DFT results

Calculations on ordered InTe0.5Se0.5 (R3m, rhombohedral) with DD-RSH-CAM with spin-orbit coupling yield a computed DD-RSH-CAM E_g(min. direct) − E_g(fundamental) of 0.01 eV.
With r²SCAN, we obtain for a neutral Mg-site vacancy in Mg3Au2In (Pmc2_1, orthorhombic) (in the magnesium-rich limit) a defect formation energy of 0.87 eV.
Calculations on BeP2 (P2_1/c, monoclinic) with G0W0 from r²SCAN yield a computed minimum direct band gap (G0W0+SOC) of 1.99 eV and a computed energy of the minimum direct gap above E_g in G₀W₀ with SO coupling of 0.03 eV.
With r²SCAN+rVV10, we obtain for Sr3CuAu2 (Pnma, orthorhombic) a D_calc of 6.96 g/cm^3, an energy relative to competing phases of 11 meV atom⁻¹, a cohesive energy of the solid of 3.47 eV per atom and an electronic density of states at the Fermi level N(E_F) of 0.43 per eV per atom.